{"compound": "amorphous InGaZnO4 of low density (5.53 g/cm³)", "system": "Ga atom (bonded to 4 O; 3.39 Å from the defect) at interstitial H (charge -1; as a hydroxyl; nearest metals Zn at 2.4 Å, Zn at 2.5 Å, Zn at 2.6 Å, In at 3.3 Å and Ga at 3.4 Å)", "method": "r2SCAN meta-GGA", "remark": "not checked against measurements; a learned potential made the glass; it may ionize in a larger cell; metals trap two of the electrons, and in HSE06 such forms are almost never as stable as charge +1; includes a lasting rearrangement of the glass; without the cell's charged background, about 0.2 eV higher per unit of positive charge; with the core hole its sign may differ", "Ga 1s BE shift (initial state only) vs. mean Ga BE of the defect-free film [eV]": 0.17, "initial-state contribution to the Ga 1s binding energy shift, referenced to the same atom with no defect present [eV]": -0.08}